formula; symmetry; system; method; remark; result; lab value
TaW; Cmmm; (010) surface, 18.5 Å film; PET-OMAD-S (machine-learned potential); -; surface formation energy 2.97 J/m2; -
C2 Cr1 Nb1; P-6m2; -; DFT (PBE); -; mean atomic volume 10.0 Å^3/atom; -
S3 Sn1 Sr1; Pnma; indium substitutional on tin, 25% In substitution; HSE06 hybrid DFT; -; calculated HOMO-LUMO gap 0.000 eV; -
Al2AsN; P-4m2; -; DFT (PBEsol); -; DOS within ~0.4 eV of E_F 0.207 states/eV per atom; -
Ge2 Sb1 Sc3 Se4 Te4; C222; -; PET-OMat-S (machine-learned potential); -; formation enthalpy -0.74 eV/atom; -
η2-AlCu; C2/m; neutral copper monovacancy (site 3 of 3), calculated in a cell of 30 atoms; r2SCAN+D4; -; DOS within ~0.4 eV of E_F 0.192 states/eV per atom; -
L12 CuNi3; -; -; EAM (force field); -; θ_D from the mean sound velocity 432.7 K; -
iron; Fm-3m; (001) facet, film thickness 3.6 Å; DFT (PBEsol); doubtful; surface formation energy 2.85 J/m2; Fe (phase not stated): mean surface energy 2.1 J/m² (generally measured just below melting point)